Simulation summary

amorphous SiO2 with 4.1 OH per 100 Å² of surface, (1,3-cyclohexadiene)(p-cymene)ruthenium adsorbed on a full inhibitor layer of acetic acid (bound by AcOH + OH* → C2H3O2* + H2O; 3.4 per nm²), surface cell area 1.45 nm² by r2SCAN+rVV10 (remark: one patch of a glass that a learned potential made; the slab has a lower form) => shortest distance from the molecule's H to an inhibitor's O 2.40 Å, vertical position of the precursor's Ru atom relative to the topmost non-hydrogen atom of the unperturbed layer, positive above 0.7 Å, net QTAIM (Bader) charge of the adsorbed species 0.02 e
amorphous Al2O3 with 7.2 OH per 100 Å² of surface, tetrakis(dimethylamido)hafnium adsorbed on a full inhibitor layer of ethanol (bound by EtOH + OH* → C2H5O* + H2O; 5.4 per nm²), surface cell area 1.11 nm² by r2SCAN+rVV10 (remark: one patch of a glass that a learned potential made; the slab has a lower form) => shortest distance from the molecule's H to an inhibitor's O 2.42 Å, vertical position of the precursor's Hf atom relative to the topmost non-hydrogen atom of the unperturbed layer, positive above 1.9 Å, net QTAIM (Bader) charge of the adsorbed species 0.02 e